Simulation summary

Crystal & Symmetry & System & Method & Remark & Result \\
\hline
breakdown of Al(CH$_3$)Cl already adsorbed on Al/Ru-terminated RuAl(110) into AlCl* and CH$_3$* & - & - & r²SCAN+rVV10//rev-vdW-DF2 & this method puts whole depositions too far uphill; the slab's lower magnetic state isn't used & reaction energy (each species adsorbed separately) -0.15 eV \\
rock-salt ZnO co-doped with 4.17 at.% Li and 4.17 at.% Al (cation basis) & - & stress-free, one quasi-random Zn44Li2Al2O48 cell & DFT (LDA) & the same calculation in r2SCAN+rVV10 missed its lab check & energy relative to the wurtzite phase 183.3 meV per formula unit \\
slab of Si(111) whose top-layer atoms are each capped with one H & - & etch step (*Si)SiH2Cl + HF(g) + H2O(g) → *SiH + H2O(g) + SiH2ClF(g) (HF breaking the last Si-Si back bond, with H2O as the proton's relay), 1.15 nm² cell & HSE06-D3(BJ)//r²SCAN+rVV10 with a CCSD(T) cluster correction & r2SCAN+rVV10 missed its lab check on barriers & transition-state energy (relative to the separated reactants) 0.69 eV \\
wurtzite AlN & - & substitutional Sc impurity at the Al site complexed with a N-site vacancy, charge -2, spin 1/2, about C1 symmetry, nucleus: N with 4 Al at 1.85 to 1.98 Å, 3.55 Å from the atom with the most spin & hybrid DFT (HSE06) & - & isotropic ¹⁴N hyperfine coupling a 22.9 MHz; axial ¹⁴N hyperfine coupling b (A∥ = a + 2b) 2.08 MHz; quadrupole coupling eQVzz/h of ¹⁴N -0.28 MHz; field-gradient asymmetry η 0.23; net spin on the atom (in its Voronoi cell) 0.049 electrons; net s spin on the atom (in its PAW sphere) 0.008 electrons \\
silicon dangling bond backed by two Si and one Ge near the interface of HfO$_2$/SiO$_2$ on Si$_{0.75}$Ge$_{0.25}$(001) biaxially strained to Si & - & 0.4 Å into the Si0.75Ge0.25 from interface 1, the upper (001) face of Si0.75Ge0.25 against SiO2, total charge 0, reaction: Si• + HCl → Si-Cl + H & HISS & one path at one site in one model; the released atom ends up bonded, not free; an end point may not be fully relaxed; not checked against measurements & energy of the initial state relative to the neutral dangling bond alone and HCl in the gas -0.48 eV; energy of the transition state relative to the neutral dangling bond alone and HCl in the gas 0.95 eV \\
Te-doped AlP (F-43m, 3.8×10²⁰ cm⁻³, 1.56% of P sites substituted) & - & periodic array of neutral dopants, at the undoped r2SCAN lattice, no spin-orbit coupling & HSE06 on r²SCAN geometries & not checked against measurements & number of free electrons per dopant 1; computed band gap of the undoped host 2.286 eV \\
wurtzite GaN & P63mc & B on Ga's site next to Fe on Ga's site, in its lowest form at each charge & DD-r²SCAN & not checked against measurements & lowest principal value of the elastic dipole (positive if it expands the crystal) (charge +1, Fermi level at the valence band top) -14.0 eV; middle principal value of the elastic dipole (positive if it expands the crystal) (charge +1, Fermi level at the valence band top) -9.9 eV; highest principal value of the elastic dipole (positive if it expands the crystal) (charge +1, Fermi level at the valence band top) 0.0 eV \\
gaseous SnOF2 & - & name: difluorooxotin & G0W0@ωB97X-D3(BJ)//ωB97X-D3(BJ) & not checked against measurements & binding energy of occupied level 2 (counted from the highest, with levels of like energy grouped) 13.3 eV; binding energy of occupied level 3 (counted from the highest, with levels of like energy grouped) 15.5 eV; binding energy of occupied level 4 (counted from the highest, with levels of like energy grouped) 16.1 eV; binding energy of occupied level 5 (counted from the highest, with levels of like energy grouped) 16.5 eV; binding energy of occupied level 6 (counted from the highest, with levels of like energy grouped) 18.5 eV; binding energy of occupied level 7 (counted from the highest, with levels of like energy grouped) 28.1 eV \\
the reaction SiH2I2* → SiH2I* + I* on Si-terminated MnP-type RhSi(011) (axes b < a < c) precovered with 10.1 F per nm² & - & 1.58 nm² cell & r²SCAN+rVV10//rev-vdW-DF2 & the same calculation in rev-vdW-DF2 missed its lab check on clean surfaces' barriers; the surface itself rearranges; the layer rearranges into a lower form than its reference; the layer has a lower arrangement that the search missed; the barrier may be too high, as the path starts above the reactants' lowest state; counts from the reactant's rearranged layer; the top may be too high, as its layer is in a higher form than the reactant's; may include a further rebuilding of the surface & activation barrier from the adsorbed reactant 3.42 eV \\
tetragonal SrTiO3 & I4/mcm & Cd on Ti's site, charge -1, spin 1/2, about C1 symmetry, nucleus: Sr with 11 O at 2.45 to 2.96 Å, 2.81 Å from the atom with the most spin & r²SCAN on HSE06 geometries & this charge is never the stable one; some of the distortion may be the host's own & quadrupole coupling eQVzz/h of ⁸⁷Sr -33.8 MHz; net spin on the atom (in its Voronoi cell) -0.004 electrons \\
HfO2 & Pca21 & N on O's site next to interstitial H, charge +2, at a 3-fold site of O, C1 symmetry, local vibrational mode: the highest of 4, mainly a stretch of N-H & DFT (r2SCAN) & - & harmonic wavenumber 3427 cm-1; harmonic wavenumber (D in place of the defect's H) 2502 cm-1; harmonic wavenumber (¹⁵N in place of ¹⁴N at the defect's N) 3420 cm-1 \\
amorphous In-Ga-Zn-O (In:Ga:Zn = 2:1:3) & - & O atom (bonded to 1 In and 3 Zn at 1.94 to 2.21 Å), defect-free, quenched sample 7 & LAK on r²SCAN geometries & such values missed their lab check; a learned potential made the glass & quadrupole coupling C_Q of ¹⁷O -2.08 MHz \\
RuSi & Pm$\bar{3}$m & Os impurity, rich limits set by the pure elements or spontaneous vacancies, ignoring other compounds & optB86b-vdW on r²SCAN geometries & not checked against measurements & equilibrium activation energy of diffusion as an interstitial, from its most stable site (Ru-rich) 8.23 eV; equilibrium activation energy of diffusion as an interstitial, from its most stable site (Si-rich) 8.83 eV \\
surface step Co(CH$_2$CHCH$_2$)(CO)$_3$* + O* → Co(CO)$_3$* + CH$_2$CHCH$_2$O* on the (0001) face of cobalt & - & - & harmonic transition-state theory on RPBE//rev-vdW-DF2 & a ligand is bound by another atom than usual; only an estimate, as no saddle converged & log10 of the forward rate constant in s⁻¹ (200 °C, per site at unit coverages) -4.6; log10 of the forward rate constant in s⁻¹ (300 °C, per site at unit coverages) -1.5; log10 of the forward rate constant in s⁻¹ (400 °C, per site at unit coverages) 0.7; log10 of the backward rate constant in s⁻¹ (300 °C, per site at unit coverages) 1.0 \\
diamond-cubic Ge & - & S substitutional complexed with a lattice vacancy, in its lowest form at each charge & DFT (r2SCAN) & - & relaxation volume (charge -1, Fermi level at the valence band top) -16.4 Å³; relaxation volume (charge -1, Fermi level at the conduction band bottom) -23.9 Å³; slope of the formation energy with tensile biaxial strain in the (001) plane (charge -1, Fermi level at the valence band top, minimum over orientations) 75 meV/%; slope of the formation energy with tensile biaxial strain in the (001) plane (charge -1, Fermi level at the valence band top, maximum over orientations) 138 meV/%; slope of the formation energy with tensile strain under uniaxial stress along [110] (charge -1, Fermi level at the valence band top, minimum over orientations) 8 meV/%; slope of the formation energy with tensile strain under uniaxial stress along [110] (charge -1, Fermi level at the valence band top, maximum over orientations) 127 meV/% \\
Co atom inserted into amorphous MgAl$_2$O$_4$ & - & Fermi level at mid-gap & DFT (r2SCAN) & not checked against measurements; a learned potential made the glass & most stable charge state 1 e \\